According to MACE-MPA-0 (machine-learned potential), WMoPdSi$_{3}$ (space group Amm2) has a compression modulus of 214 GPa.
According to DFT-LDA, 3C-Ag has a compression modulus of 139 GPa. Experiment gives it a bulk modulus of 100 GPa (approximate value).
At the CHGNet 0.3.0 (machine-learned potential) level, AlP (space group P63mc) (on the lattice of AlAs) shows a compression modulus of 19 GPa. Experiment gives unstrained AlP (F-43m) a bulk modulus of 95 GPa.
According to MACE-MPA-0 (machine-learned potential), KLaSn2O6 (space group Cmmm) (on the lattice of KLaTi2O6) has a compression modulus of 270 GPa.
At the MACE-MPA-0 (machine-learned potential) level, CsLiTaNbO6 (space group R3m) shows a compression modulus of 88 GPa.
According to PET-MAD-S 1.6 (machine-learned potential), BaPbF$_{2}$Cl$_{2}$ (space group R$\bar{3}$m) has a compression modulus of 36 GPa.
At the DFT (PBEsol) level, Ge$_{2}$SSe (space group R$\bar{3}$m) shows a compression modulus of 69 GPa.
According to r2SCAN+SOC, Cs2SnI6 (space group Fm-3m) has a compression modulus of 10 GPa.